Within perturbation theory (r²SCAN), stannite Cu2CdSiTe4 [I-42m] (temperature: 600, bands: hse06, carriers: holes, doping: 19) is found to have an ε∞ used in AMSET of 10.8.
Within perturbation theory (r²SCAN), cubic RuTe2 (temperature: 600, bands: hse06, carriers: holes, doping: 21) is found to have an ε∞ used in AMSET of 17.7.
Within perturbation theory (r²SCAN), CuPt-ordered InGaP2 [R3m] is found to have an ε∞ used in AMSET of 9.7.
antiperovskite Ca3BiN was studied in perturbation theory (r²SCAN), where its ε∞ used in AMSET equals 9.7.
SiTe2 [I-42d] (temperature: 900, bands: hse06, carriers: electrons, doping: 19) was studied in perturbation theory (r²SCAN), where its ε∞ used in AMSET equals 7.6.
CdAlBiTe [R3m] (temperature: 600, bands: hse06, carriers: holes, doping: 19) was studied in perturbation theory (r²SCAN), where its ε∞ used in AMSET equals 11.5.
Na2MgSi [P6_3/mmc] (temperature: 600, bands: hse06, carriers: holes, doping: 19) was studied in perturbation theory (r²SCAN), where its ε∞ used in AMSET equals 13.6.
NaBiTeSe [R3m] (temperature: 300, bands: hse06, carriers: holes, doping: 19) was studied in perturbation theory (r²SCAN), where its ε∞ used in AMSET equals 10.7.
Within perturbation theory (r²SCAN), SnGeSeS [Pmc21] is found to have an ε∞ used in AMSET of 13.2.
Within perturbation theory (r²SCAN), Zr10Co9CuSn2Bi8 [P-4] (temperature: 900, bands: hse06, carriers: electrons, doping: 19) is found to have an ε∞ used in AMSET of 19.3.
Y4C3 [I-43d] was studied in perturbation theory (r²SCAN), where its ε∞ used in AMSET equals 13.7.
MgHg2S3 [Imm2] was studied in perturbation theory (r²SCAN), where its ε∞ used in AMSET equals 6.5.
α-GaN was studied in perturbation theory (r²SCAN), where its ε∞ used in AMSET equals 5.4.
Cs2MgSnCl6 [Fm-3m] (temperature: 600, bands: hse06, carriers: holes, doping: 19) was studied in perturbation theory (r²SCAN), where its ε∞ used in AMSET equals 3.2.
Within perturbation theory (r²SCAN), Na2ZnPbSn4 [Cc] is found to have an ε∞ used in AMSET of 25.2.
Within perturbation theory (r²SCAN), ScSbTe3 [Fddd] (temperature: 600, bands: hse06, carriers: holes, doping: 19) is found to have an ε∞ used in AMSET of 14.7.
Within perturbation theory (r²SCAN), CdAs2 [Pna21] (temperature: 300, bands: hse06, carriers: holes, doping: 19) is found to have an ε∞ used in AMSET of 10.5.
BaCu2SnTe2Se2 [P3_121] (temperature: 600, bands: hse06, carriers: electrons, doping: 19) was studied in perturbation theory (r²SCAN), where its ε∞ used in AMSET equals 10.9.
Within perturbation theory (r²SCAN), half-Heusler ZrPdPb [F-43m] (temperature: 900, bands: hse06, carriers: electrons, doping: 19) is found to have an ε∞ used in AMSET of 20.6.
Within perturbation theory (r²SCAN), AuAlGeTe4 [I-4] (temperature: 600, bands: hse06, carriers: holes, doping: 19) is found to have an ε∞ used in AMSET of 12.6.
alpha-As2Te3 [C2/m] (temperature: 600, bands: hse06, carriers: electrons, doping: 19) was studied in perturbation theory (r²SCAN), where its ε∞ used in AMSET equals 29.6.
MgCdSb4 [F222] (temperature: 300, bands: hse06, carriers: holes, doping: 19) was studied in perturbation theory (r²SCAN), where its ε∞ used in AMSET equals 15.6.
LiAuGa2Te4 [I-42m] (temperature: 600, bands: hse06, carriers: electrons, doping: 19) was studied in perturbation theory (r²SCAN), where its ε∞ used in AMSET equals 9.9.
Sr2Ge [Fm-3m] (temperature: 600, bands: hse06, carriers: electrons, doping: 19) was studied in perturbation theory (r²SCAN), where its ε∞ used in AMSET equals 9.6.